- In2Ga3SbAs4 (R3m): DFT-r2SCAN formation energy -0.32 eV/atom
- MgHgZn2Te4 (R3m): r²SCAN-L (remark: doubtful: it includes the strain energy of another functional's geometry) formation energy -0.53 eV/atom
- BaPtGaSn2 (Imm2): DFT-HSE06 formation energy -0.74 eV/atom
- SrLa2YRu (P4/mmm): MACE-MPA-0 (machine-learned potential) formation energy -0.15 eV/atom
- Zr2FeZn (P4/mmm): DFT-r2SCAN formation energy -0.19 eV/atom
- V4Si3Ge (R3): DFT-PBEsol formation energy -0.47 eV/atom
- YTiPt4Al2 (P-6m2): PET-OMat-S (machine-learned potential) formation energy -1.06 eV/atom
- Pd2AuIn (P4/mmm): LAK formation energy -0.44 eV/atom
- HfSn3SSe7 (P3m1): DFT (LDA) formation energy -0.60 eV/atom
- Pt8NiAu (P4/m): MACE-MPA-0 (machine-learned potential) formation energy 0.01 eV/atom
- PbSi4C5 (P3m1): LAK (remark: doubtful: it includes the strain energy of another functional's geometry) formation energy 0.27 eV/atom
- La2AsTe (P4/mmm): DFT-HSE06 (remark: doubtful: it includes the strain energy of another functional's geometry) formation energy -1.82 eV/atom